Calculations on Ga-site Sr (Sr_Ga) in beta-Ga2O3 in C2/m, No. 12 (charge +1, spin 1, on the Ga site with 6 O at a mean 2.00 Å, about Cs symmetry, nucleus: O with 3 Ga at 1.87 to 2.08 Å, 2.36 Å from the atom with the most spin, mean of 2 alike) with HSE06 (remark: a lower, rearranged state exists) yield a principal ¹⁷O hyperfine value (smallest in size) of -7.81 MHz, a principal ¹⁷O hyperfine value (middle in size) of -8.11 MHz, a principal ¹⁷O hyperfine value (largest in size) of -89.7 MHz and a core-polarization part of the isotropic ¹⁷O hyperfine coupling of 23.3 MHz.
With HSE06, we obtain for a complex of Al-site Mg and Al-site Mg (Mg_Al–Mg_Al) in α-Al2O3 in R-3c, No. 167 (charge -1, spin 1/2, about C1 symmetry, nucleus: O with 4 Al at 1.87 to 2.02 Å, 2.51 Å from the atom with the most spin) a principal ¹⁷O hyperfine value (smallest in size) of 4.67 MHz, a principal ¹⁷O hyperfine value (middle in size) of 4.76 MHz, a principal ¹⁷O hyperfine value (largest in size) of -57.4 MHz and a core-polarization part of the isotropic ¹⁷O hyperfine coupling of 17.2 MHz.
Calculations on a complex of Li at an interstitial site and Si-site Hf (Li_i–Hf_Si) in alpha-quartz SiO2 (charge 0, spin 1/2, about C2 symmetry, nucleus: O with 2 Si at 1.62 to 1.63 Å, 3.49 Å from the atom with the most spin, mean of 2 alike) with HSE06 (remark: this charge is never the stable one) yield a principal ¹⁷O hyperfine value (smallest in size) of -5.21 MHz, a principal ¹⁷O hyperfine value (middle in size) of -5.31 MHz, a principal ¹⁷O hyperfine value (largest in size) of -7.48 MHz and a core-polarization part of the isotropic ¹⁷O hyperfine coupling of 0.35 MHz.
With HSE06, we obtain for C on O's site next to interstitial Cu in monoclinic HfO2 in P21/c (charge 0, spin 1/2, on the O site with 4 Hf at a mean 2.20 Å, about C1 symmetry, nucleus: O with 4 Hf at 2.11 to 2.27 Å, 2.73 Å from the atom with the most spin) a principal ¹⁷O hyperfine value (smallest in size) of -5.35 MHz, a principal ¹⁷O hyperfine value (middle in size) of -5.49 MHz, a principal ¹⁷O hyperfine value (largest in size) of -13.6 MHz and a core-polarization part of the isotropic ¹⁷O hyperfine coupling of 2.00 MHz.
Calculations on a complex of O-site N and Zn-site Ga (N_O–Ga_Zn) in wurtzite ZnO in P63mc, No. 186 (charge +1, spin 1/2, about Cs symmetry, nucleus: O with 4 Zn at 1.93 to 2.00 Å, 3.31 Å from the atom with the most spin, mean of 2 alike) with HSE06 yield a principal ¹⁷O hyperfine value (smallest in size) of 2.27 MHz, a principal ¹⁷O hyperfine value (middle in size) of 2.47 MHz, a principal ¹⁷O hyperfine value (largest in size) of -8.89 MHz and a core-polarization part of the isotropic ¹⁷O hyperfine coupling of 2.97 MHz.
With HSE06, we obtain for a complex of Mg-site Sc and O-site F (Sc_Mg–F_O) in rock-salt MgO (charge +1, spin 1/2, about C2v symmetry, nucleus: O with 5 Mg at 2.10 to 2.17 Å and 1 Sc at 2.12 Å, 2.12 Å from the atom with the most spin, mean of 2 alike) a principal ¹⁷O hyperfine value (smallest in size) of 0.64 MHz, a principal ¹⁷O hyperfine value (middle in size) of 2.11 MHz, a principal ¹⁷O hyperfine value (largest in size) of 2.32 MHz and a core-polarization part of the isotropic ¹⁷O hyperfine coupling of -0.99 MHz.
Calculations on a complex of In-site Al and In-site Al (Al_In–Al_In) in c-In2O3 (charge +1, spin 1/2, on the In site with 6 O at a mean 2.18 Å and the In site with 6 O at a mean 2.19 Å, about C1 symmetry, nucleus: O with 1 Al at 2.13 Å, 3 In at 2.17 to 2.22 Å and 1 O at 2.34 Å, 2.34 Å from the atom with the most spin) with HSE06 yield a principal ¹⁷O hyperfine value (smallest in size) of -6.02 MHz, a principal ¹⁷O hyperfine value (middle in size) of -6.43 MHz, a principal ¹⁷O hyperfine value (largest in size) of -120 MHz and a core-polarization part of the isotropic ¹⁷O hyperfine coupling of 32.6 MHz.
Calculations on Y-site Ti (Ti_Y) in cubic Y2O3 in Ia-3, No. 206 (charge 0, spin 1/2, on the Y site with 6 O at a mean 2.28 Å, about S6 symmetry, nucleus: O with 1 Ti at 2.15 Å and 3 Y at 2.28 to 2.32 Å, 2.15 Å from the atom with the most spin, mean of 6 alike) with HSE06 yield a principal ¹⁷O hyperfine value (smallest in size) of -2.17 MHz, a principal ¹⁷O hyperfine value (middle in size) of 3.62 MHz, a principal ¹⁷O hyperfine value (largest in size) of 3.72 MHz and a core-polarization part of the isotropic ¹⁷O hyperfine coupling of 0.18 MHz.
With HSE06, we obtain for Ti-site Ag (Ag_Ti) in antiferrodistortive SrTiO3 (charge 0, spin 1/2, about C1 symmetry, nucleus: O with 1 Ti at 1.85 Å, 1 Ag at 2.11 Å and 2 Sr at 2.58 to 2.64 Å, 2.11 Å from the atom with the most spin) (remark: this charge is never the stable one; some of the distortion may be the host's own) a principal ¹⁷O hyperfine value (smallest in size) of -53.4 MHz, a principal ¹⁷O hyperfine value (middle in size) of -53.4 MHz, a principal ¹⁷O hyperfine value (largest in size) of -145 MHz and a core-polarization part of the isotropic ¹⁷O hyperfine coupling of 26.2 MHz.
Calculations on Ti-site Ni (Ni_Ti) in rutile TiO2 (charge +2, spin 1, about Cs symmetry, nucleus: O with 1 Ni at 1.85 Å and 2 Ti at 1.95 to 1.98 Å, 2.79 Å from the atom with the most spin, mean of 2 alike) with HSE06 (remark: a lower, rearranged state exists; the ground state is unsure) yield a principal ¹⁷O hyperfine value (smallest in size) of 0.63 MHz, a principal ¹⁷O hyperfine value (middle in size) of 1.58 MHz, a principal ¹⁷O hyperfine value (largest in size) of 5.79 MHz and a core-polarization part of the isotropic ¹⁷O hyperfine coupling of -1.01 MHz.
Calculations on Hf-site Fe (Fe_Hf) in zircon-type HfSiO4 (charge +1, spin 7/2, about C1 symmetry, nucleus: O with 1 Si at 1.63 Å, 1 Fe at 1.98 Å and 1 Hf at 2.26 Å, 1.98 Å from the atom with the most spin) with HSE06 yield a principal ¹⁷O hyperfine value (smallest in size) of -10.0 MHz, a principal ¹⁷O hyperfine value (middle in size) of -11.4 MHz, a principal ¹⁷O hyperfine value (largest in size) of -15.1 MHz and a core-polarization part of the isotropic ¹⁷O hyperfine coupling of 1.82 MHz.
With HSE06, we obtain for a complex of Zr-site Y and Zr-site Y (Y_Zr–Y_Zr) in zircon-type ZrSiO4 (charge -1, spin 1/2, about Cs symmetry, nucleus: O with 1 Si at 1.61 Å, 1 Y at 2.23 Å and 1 Zr at 2.23 Å, 2.97 Å from the atom with the most spin, mean of 2 alike) a principal ¹⁷O hyperfine value (smallest in size) of 0.47 MHz, a principal ¹⁷O hyperfine value (middle in size) of 0.61 MHz, a principal ¹⁷O hyperfine value (largest in size) of -11.9 MHz and a core-polarization part of the isotropic ¹⁷O hyperfine coupling of 3.25 MHz.
Calculations on a complex of Zr-site Ti and O-site N (Ti_Zr–N_O) in monoclinic ZrO2 in P21/c, No. 14 (charge +2, spin 1/2, on the O site with 3 Zr at a mean 2.09 Å, about C1 symmetry, nucleus: O with 1 N at 1.36 Å, 2 Zr at 2.26 to 2.28 Å and 1 Ti at 2.28 Å, 1.36 Å from the atom with the most spin) with HSE06 yield a principal ¹⁷O hyperfine value (smallest in size) of 6.30 MHz, a principal ¹⁷O hyperfine value (middle in size) of 12.4 MHz, a principal ¹⁷O hyperfine value (largest in size) of -53.9 MHz and a core-polarization part of the isotropic ¹⁷O hyperfine coupling of 16.4 MHz.
With HSE06, we obtain for Ga on Hf's site next to N on O's site in HfZrO4 in Pc (polar orthorhombic phase, Hf and Zr in alternate (001) planes, charge -1, spin 1/2, on the O site with 2 Hf and 1 Zr at a mean 2.11 Å, about C1 symmetry, nucleus: O with 1 Hf at 2.03 Å and 2 Zr at 2.03 to 2.13 Å, 2.91 Å from the atom with the most spin) (remark: this charge is never the stable one) a principal ¹⁷O hyperfine value (smallest in size) of -3.97 MHz, a principal ¹⁷O hyperfine value (middle in size) of -4.05 MHz, a principal ¹⁷O hyperfine value (largest in size) of -12.4 MHz and a core-polarization part of the isotropic ¹⁷O hyperfine coupling of 2.02 MHz.
With HSE06, we obtain for a complex of Zn-site Mg and Zn-site Li (Mg_Zn–Li_Zn) in InGaZnO4 in P2/m, No. 10 (Ga and Zn ordered in rows, charge +1, spin 1, about Cs symmetry, nucleus: O with 1 Ga at 1.92 Å, 1 Li at 1.99 Å and 1 Zn at 2.04 Å, with the most spin, mean of 2 alike) a principal ¹⁷O hyperfine value (smallest in size) of 37.9 MHz, a principal ¹⁷O hyperfine value (middle in size) of 38.6 MHz, a principal ¹⁷O hyperfine value (largest in size) of -152 MHz and a core-polarization part of the isotropic ¹⁷O hyperfine coupling of 54.4 MHz.
With HSE06, we obtain for Sn-site Zn (Zn_Sn) in tetragonal rutile SnO2 (charge +2, spin 2, about C2v symmetry, nucleus: O with 1 Zn at 2.08 Å and 2 Sn at 2.19 Å, 2.9 Å from the atom with the most spin, mean of 2 alike) (remark: a lower, rearranged state exists) a principal ¹⁷O hyperfine value (smallest in size) of 19.4 MHz, a principal ¹⁷O hyperfine value (middle in size) of 19.6 MHz, a principal ¹⁷O hyperfine value (largest in size) of -78.0 MHz and a core-polarization part of the isotropic ¹⁷O hyperfine coupling of 28.7 MHz.
Calculations on La-site Zn (Zn_La) in hexagonal La2O3 in P-3m1, No. 164 (charge -2, spin 1/2, about Cs symmetry, nucleus: O with 1 Zn at 2.14 Å and 3 La at 2.40 to 2.43 Å, 2.14 Å from the atom with the most spin, mean of 3 alike) with HSE06 (remark: this charge is never the stable one) yield a principal ¹⁷O hyperfine value (smallest in size) of -49.4 MHz, a principal ¹⁷O hyperfine value (middle in size) of -49.5 MHz, a principal ¹⁷O hyperfine value (largest in size) of -67.3 MHz and a core-polarization part of the isotropic ¹⁷O hyperfine coupling of 4.07 MHz.
With HSE06, we obtain for Al on Si's site next to B on Si's site in Si2N2O in Cmc21 (charge +1, spin 3/2, about C1 symmetry, nucleus: O with 2 Si at 1.60 to 1.64 Å, 4.62 Å from the atom with the most spin) a principal ¹⁷O hyperfine value (smallest in size) of -2.08 MHz, a principal ¹⁷O hyperfine value (middle in size) of -2.13 MHz, a principal ¹⁷O hyperfine value (largest in size) of -7.49 MHz and a core-polarization part of the isotropic ¹⁷O hyperfine coupling of 1.35 MHz.